With r²SCAN+SOC, we obtain for WTi$_{3}$C$_{4}$ (R$\bar{3}$m) a DOS within ~0.2 eV of E$_{F}$ of 0.246 states/eV per atom.

Calculations on BaSrZr$_{2}$O$_{6}$ (Cmcm) with r2SCAN meta-GGA yield a formation enthalpy of -3.64 eV atom⁻¹.

Calculations on a (100) slab of ordered Zr$_{0.5}$Ti$_{0.5}$Si (thickness ≈ 10 Å, indices referred to the ordered cell, Nb substituted for the outermost Zr) with r2SCAN meta-GGA yield an electron work function of 3.99 eV.

Calculations on a two-dimensional (2D) nanosheet of Ta$_{3}$BrCl$_{7}$ with PET-OMAD-S (machine-learned potential) yield a formation enthalpy of -1.27 eV atom⁻¹.

With WC, we obtain for ScAlB$_{2}$N$_{4}$ (Pm) (remark: doubtful: it includes the strain energy of another functional's geometry) an AlBN$_{2}$–ScBN$_{2}$ mixing energy (Pmn21 endmembers as reference) of 143.8 meV per atom.

With AM05, we obtain for the (110) surface of TaMo2 (Fmmm) (3.9 Å film) (remark: doubtful: it includes the strain energy of another functional's geometry) a surface energy σ of 3.42 J m-2.

Calculations on the (010) ordered MgS$_{0.5}$Te$_{0.5}$ surface (Cm) (10.8 Å thick film) with DFT (PBE) yield an ionization potential (IP) of 5.60 eV.

With PET-OMat-S (machine-learned potential), we obtain for the (010) LiSr$_{2}$Ge$_{3}$ surface (Pnnm) (5.9 Å thick film) a surface energy σ of 0.35 J m-2.

Calculations on ZrGeSi (C2/c) with DFT (PBEsol) yield a formation enthalpy of -0.65 eV atom⁻¹.

Calculations on the (100) MnFe$_{5}$ surface (C2/m) (10.2 Å thick film) with SevenNet-0 (machine-learned potential) yield a surface energy σ of 1.71 J m-2.

With DFT (PBEsol), we obtain for a F$_{i}^{×}$ center in ordered Hf$_{0.5}$Ti$_{0.5}$O$_{2}$ (P2$_{1}$/m) (supercell of 24 atoms) a total magnetic moment per cell of 1 Bohr magnetons and a highest spin magnetic moment among all atomic sites of 0.169 Bohr magnetons.

With DFT (PBEsol), we obtain for Sr4Hf2ZrSnO12 (P2/m) a calculated density of 6.832 g cm⁻³, an average nearest-neighbor distance of 2.152 Å, a cell length a of 5.783 Å, a lattice parameter b of 5.758 Å, a c lattice constant of 8.097 Å and a ∠(a, c) of the conventional cell of 90.06 °.

With DFT (PBEsol), we obtain for LiSnNO (Pca2$_{1}$) a cell length a of 5.766 Å, a lattice parameter b of 6.727 Å, a c lattice constant of 5.340 Å, a calculated density of 4.992 g cm⁻³, an average nearest-neighbor distance of 1.975 Å and an average distance from Sn to its 4 nearest neighbors of 2.042 Å.

With PET-OMat-S (machine-learned potential), we obtain for ordered Sn$_{0.125}$Si$_{0.875}$C (Cm) a B$_{0}$ of 192 GPa.

Calculations on the (010) PtPdSi$_{2}$ surface (Pmc2$_{1}$) (12.2 Å thick film) with DFT (PBEsol) (remark: doubtful: it includes the strain energy of another functional's geometry) yield a surface energy σ of 2.35 J m-2.

With DFT (PBE), we obtain for a Sb$_{Ge}$ center (site 3 of 3) in 6H-GeC (P6$_{3}$mc) (1-in-18 replacement) a cell length a of 3.285 Å, a c lattice constant of 16.09 Å, a mean distance between the dopant and its 4 nearest neighbours of 2.123 Å and a change in cell volume per atom of 1.760 %.